Computed values

[r²SCAN] BaInAl [C2/m]: nearest neighbours (Al–Al) = 2.75 Å, nearest neighbours (In–Al) = 2.96 Å, nearest neighbours (Ba–In) = 3.46 Å
[r²SCAN] AlYO3 [No. 63]: nearest neighbours (Al–O) = 1.73 Å, nearest neighbours (Y–O) = 2.23 Å